WFe2Zn (P4/mmm) was studied in PET-OMat-S (machine-learned potential) (remark: doubtful: it relaxed to a cell whose proportions differ from the given one's by over 8%), where its bulk modulus K equals 141 GPa.